{"compound": "crystalline Pt on amorphous HfSiO4 with 4.5 O/nm² between them", "method": "r2SCAN", "remark": "a learned potential made the glass", "work function of the parted electrode [eV]": 6.220, "unrelaxed work of separation [J/m²]": 0.922}
{"compound": "Sb impurity on the P site at the Au(001)/InP(001) interface", "system": "impurity sheet density 1.43×10¹⁴ cm⁻²", "method": "HSE06", "remark": "an idealized interface; the same calculation in r2SCAN failed its lab check on Si and Ge", "electron barrier [eV]": 0.43, "hole barrier [eV]": 0.92}
{"compound": "I4/mmm MoSi2(001) on Imm2 SrSi6N8(100)", "method": "r2SCAN+rVV10 with HSE06 band edges", "remark": "this method failed a lab check: a barrier's change between two metals on one substrate", "electron barrier [eV]": 1.58, "hole barrier [eV]": 2.86}
{"compound": "HfGe2 on BeTe(110)", "method": "r2SCAN", "interface energy [J/m²]": 0.73}
{"compound": "P-62m Pd2Si (0001)/Cmc21 Rb2S3 (110)", "method": "r2SCAN+rVV10 with HSE06 band edges", "remark": "this method failed a lab check: a barrier's change between two metals on one substrate", "electron barrier [eV]": 1.18, "hole barrier [eV]": 1.21}
{"compound": "P-42m AgIn5Se8 (001) covered by Immm V3B4 (001)", "method": "r2SCAN+rVV10", "remark": "this method failed a lab check: work of separation", "work of separation [J/m²]": 2.46}
{"compound": "W3Pb on a-Al2O3", "method": "r2SCAN", "remark": "a learned potential made the glass", "work function of the parted electrode [eV]": 4.167, "unrelaxed work of separation [J/m²]": 0.481}
{"compound": "R-3 ScCl3 (0001) on P63/mmc WS2 (0001)", "method": "r2SCAN+rVV10 with HSE06 band edges", "valence offset (film less substrate) [eV]": -3.45, "conduction offset (film less substrate) [eV]": 0.20}